Simulation summary

| Compound | Space group | Functional | Remark | Bulk modulus [GPa] |
|---|---|---|---|---|
| ordered ScP<sub>0.5</sub>Sb<sub>0.5</sub> | P4/mmm, No. 123 | MACE-MPA-0 (machine-learned potential) | - | 75 |
| KCdSbCl<sub>6</sub> | P312, No. 149 | SevenNet-0+D3(BJ) (machine-learned potential) | - | 19 |
| WTa<sub>2</sub>Mo<sub>6</sub> | P-31m, No. 162 | PET-OMat-S (machine-learned potential) | - | 244 |
| AuCu2Al | Pmmm | DFT-PBEsol | - | 151 |
| Mo4Ir3Pt | Fmm2 | DFT-PBEsol | - | 332 |
| BaSr2NiSi2O8 | P-3m1 | rigid-ion Morse (force field) | - | 93 |
| SiTeS | Ima2, No. 46 | PET-OMat-S+D3(BJ) (machine-learned potential) | - | 15 |
| SrMg<sub>2</sub>Zr<sub>3</sub>N<sub>6</sub> | C2/m, No. 12 | PET-OMAD-S (machine-learned potential) | - | 164 |
| W<sub>2</sub>RuAl | I4/mmm, No. 139 | SevenNet-l3i5 (machine-learned potential) | doubtful: the cell is unstable against strain in DFT | 257 |
| Ti<sub>5</sub>S<sub>4</sub> | I4/m, No. 87 | PET-OMat-S (machine-learned potential) | - | 98 |
| BaTi2P2 | I4/mmm | DFT-PBEsol | - | 66 |
| Ca<sub>3</sub>MgPSbI<sub>2</sub> | Pm, No. 6 | PET-MAD-S 1.6+D3(BJ) (machine-learned potential) | - | 31 |
| TlHSnF<sub>6</sub> | P1, No. 1 | DFT-PBEsol | - | 8 |
| InAl<sub>7</sub>N<sub>5</sub>As<sub>2</sub>P | Pm, No. 6 | DFT-PBEsol | - | 116 |
| Sc<sub>4</sub>HfRu | P4/mmm, No. 123 | DFT-PBEsol | - | 77 |
| Nb<sub>3</sub>V<sub>2</sub>Ge | Cmmm, No. 65 | DFT-HSE06 | - | 191 |
| ordered Mo<sub>0.5</sub>W<sub>0.5</sub>Rh<sub>2</sub>Cu | Cmmm, No. 65 | DFT-HSE06 | - | 277 |
| Li<sub>6</sub>AsO<sub>5</sub>I | F-43m, No. 216 | DFT-PBEsol | - | 57 |
| YHBrI | P63mc | DFT (LDA) | - | 34 |
| ordered Si<sub>0.5</sub>Ge<sub>0.5</sub> | P-6m2, No. 187 | DFT-PBEsol | - | 81 |
| SnGeS<sub>3</sub> | R-3, No. 148 | r2SCAN+rVV10 | doubtful: it relaxed to a cell whose proportions differ from the given one's by over 8% | 31 |
| Zr<sub>3</sub>Sc<sub>3</sub>Ru<sub>2</sub>Au<sub>4</sub> | I4/mmm, No. 139 | MACE-MPA-0 (machine-learned potential) | - | 120 |
| NiTaF6 | Fm-3m | PET-OMat-S (machine-learned potential) | doubtful: the cell is unstable against strain in DFT | 42 |
| AlB3N3P | Cm | PET-OMat-S (machine-learned potential) | - | 160 |